Calculated properties

Calculations on perovskite SrTiO₃ with 1 Zn and 2 Ta both substituting for Ti per 4 formula units (lowest arrangement found, stress-free, space group P1) with DFT (PBEsol) (remark: not checked against measurements) yield a lowest non-acoustic phonon frequency at the gamma point (20-atom cell, LO-TO splitting omitted) of 42 cm⁻¹ and a highest Γ-point optical phonon frequency (20-atom cell, without LO-TO splitting) of 828 cm⁻¹.